Simulation summary

HSE06 run on AgCuCdGeSe4 in I-4 finished: mean atomic volume = 25.0 Å3/atom
MS1 run on KIrS2 in P-3m1 finished: hole eff. mass (directional harmonic avg.) = 0.961 m0
rVV10 run on AuSeO3 in P-1 (remark: doubtful) finished: average electron effective mass = 0.77 m0
r2SCAN run on In2AsAlSb4 in Pm finished: mean atomic volume = 33.1 Å3/atom